According to DFT (r2SCAN), a La substitutional on Ga in β-gallium(III) oxide [C2/m] (octahedral Ga site, neutral) has a smallest eigenvalue of the on-site force-constant matrix of La of 13.8 eV/Å², a La self-force constant in the principal direction of intermediate stiffness of 18.4 eV/Å² and an on-site spring constant k_max of lanthanum in the direction of greatest stiffness of 23.2 eV/Å².